Calculated properties

We ran PBEsol on ScGeSb (P4/nmm) and found that its resistivity times mean free path, ρλ (along c) is 21.51 10⁻¹⁶ Ω m², its Poisson's ratio (Hill average) is 0.219, its longitudinal speed of sound in a polycrystal is 5.016 km/s, its transverse speed of sound in a polycrystal is 3.010 km/s and its elastic Debye temperature is 360.5 K.
We ran PBEsol on lanthanum platinum copper carbide (La2PtCuC) (P4/mmm) (in the La2CoCuC lattice) and found that its resistivity times mean free path, ρλ (along c) is 7.766 10⁻¹⁶ Ω m².
When calcium gold germanide (CaAuGe) (P63/mmc) (in the CaPtGe lattice) is calculated with r2SCAN, the resistivity times mean free path, ρλ (along c) is 11.89 10⁻¹⁶ Ω m².
We ran PBEsol on calcium silver arsenide (CaAg2As2) (I4/mmm) and found that its resistivity times mean free path, ρλ (along c) is 11.97 10⁻¹⁶ Ω m².